LAK on r2SCAN geometries gives an O atom (neighbours Ga at 1.84 Å (which has 3 O), Ga at 1.85 Å (4 O), Zn at 2.13 Å (4 O); 3.4 Å from the defect) at an O vacancy holding one H (charge 0; as H on metal; the missing O was bonded to 2 Ga and 1 Zn; nearest metals Zn at 1.6 Å, Ga at 1.9 Å, Ga at 2.7 Å, Zn at 2.8 Å and Zn at 3.6 Å) in amorphous InGaZnO4 of low density (5.24 g/cm³) (remark: a learned potential made the glass; this form is never the stable one in HSE06) a s contribution to the local spin moment in the PAW sphere of 0.005 electrons and an α minus β p-electron population in the atom's PAW sphere of 0.061 electrons.

HSE06 on r2SCAN geometries predicts that a Zn atom (neighbours O at 1.91, 1.92 and 1.99 Å; nearest metal Zn at 2.74 Å; 2.15 Å from the defect) with the most spin in its sphere at an O vacancy with one H 4.3 Å away (charge 0; as H on metal; the missing O was bonded to 2 In and 2 Zn; the metals nearest to the vacant site are Zn at 1.9 Å, In at 2.1 Å, Zn at 2.2 Å, Zn at 2.6 Å and Zn at 3.2 Å) in amorphous In-Ga-Zn oxide (In:Ga:Zn = 1:1:2) (remark: a learned potential made the glass; it may ionize in a larger cell; this form is never the stable one in HSE06) has a s contribution to the local spin moment in the PAW sphere of 0.041 electrons, an α minus β p-electron population in the atom's PAW sphere of 0.037 electrons and a nd↑ − nd↓ in the atom's PAW sphere of 0.004 electrons.